| crystal | system | functional | remark | result |
|---|---|---|---|---|
| anatase-phase TiO2 in which 1 Ga and 1 Sb replace Ti atoms in a cell of 8 formula units | most stable ordering identified (P-42m), optimized at zero stress | r2SCAN+rVV10 | not checked against measurements | effective number of neighbours coordinating gallium 5.9; Δr_max(Ga) from the ideal site 0.00 Å; average length of the bonds to antimony 1.975 Å; d_min of Sb bonds 1.960 Å; effective number of neighbours coordinating antimony 6; Δr_max(Sb) from the ideal site 0.00 Å |
| Mg/Zr co-doped zinc-blende GaN (16.7% Mg and 16.7% Zr, as fractions of cation sites) | zero external stress, random alloy modelled by one Ga32Mg8Zr8N48 SQS | r2SCAN+rVV10 | - | effective number of nearest neighbors of Ga 4.0; average bond distance of Ga to its bonded neighbors 1.958 Å; effective number of nearest neighbors of Zr 4.0; average bond distance of Zr to its bonded neighbors 2.061 Å; effective number of nearest neighbors of Mg 4.0; average bond distance of Mg to its bonded neighbors 2.065 Å |